Compound	Symmetry	Case	Functional	Remark	Result
C4Ta3Ti	-	(11-20) thin film, about 8 Å thick ({110} on the underlying cubic axes)	HSE06 hybrid DFT	-	calculated band gap Eg 0.00 eV
Ti4NiCu3	Pmm2	-	SevenNet-0 (machine-learned potential)	-	cell volume per atom 14.2 Å³ per atom
Pd2AgCu5	I4/mmm	-	HISS	-	DOS near EF (about ±0.4 eV) 0.211 states/eV per atom
Ga2O2ScY5	Amm2, #38	-	GGA-PBEsol	-	DOS near EF (about ±0.4 eV) 0.721 states/eV per atom; shear modulus (VRH average) 52.80 GPa; VRH Young's modulus 131.8 GPa; maximum zone-centre phonon frequency ω_max of the modelled cell 356.2 1/cm; ΔE_mix vs. Cmcm Y3GaO and Cmcm Sc3GaO 9.116 meV per atom; Poisson's ratio (Voigt–Reuss–Hill average) 0.248
S3Se2Sn4Te3	Cm, #8	iron replacing tin (next to 3 S, 2 Se and 1 Te), 1 in 8	r2SCAN meta-GGA	-	DOS near EF (about ±0.4 eV) 0.222 states/eV per atom; spin polarisation of the electronic states near the Fermi level -9.93 %; total spin moment per cell 1.116 Bohr magnetons; highest spin moment of any atom 1.519 Bohr magnetons
Ti3InN	Cmmm	B substituting for N, 1 in 6	WC	-	DOS near EF (about ±0.4 eV) 0.687 states/eV per atom
CsF6Tc	R-3m, #166	-	PET-MAD-S 1.6 (machine-learned potential)	-	cell volume per atom 18.2 Å³ per atom
BaCaGa	P4/nmm, #129	(101) face, 4.3 Å film	GGA-PBEsol	-	surface energy σ 0.53 J/m²
B2NbV	I4_1md, #109	-	HSE06 hybrid DFT	-	cell volume per atom 10.1 Å³ per atom
AgBaP	P6_3/mmc, #194	(11-20) face, 4.4 Å film	r2SCAN+SOC	-	calculated band gap Eg 1.00 eV
CoCuScSn	F-43m, #216	-	AM05	-	DOS near EF (about ±0.4 eV) 0.727 states/eV per atom
Ag4Al3	Cm	(010) surface, 4.4 Å film	r2SCAN meta-GGA	-	workfunction 4.45 eV
Li6Nb2O6P	P1, #1	far pair	BEEF-vdW	doubtful: it includes the strain energy of another functional's geometry	binding energy Eb of the defect pair (negative for attraction) 0.004 eV
Au3Pd2Sn2	C2/m, #12	(100) face, 9.2 Å film	r2SCAN meta-GGA	-	mean nearest-neighbor separation 2.710 Å; distance between the top and bottom atomic planes of the slab 7.270 Å; shortest interatomic distance 2.640 Å
AgS8V4	I-4m2, #119	(001) face, 4.8 Å film	HSE06 hybrid DFT	doubtful: it includes the strain energy of another functional's geometry	surface energy σ -0.18 J/m²
Cs2Cu2SSe	Amm2, #38	(010) face, 8.0 Å film	HSE12s	-	electron affinity 2.25 eV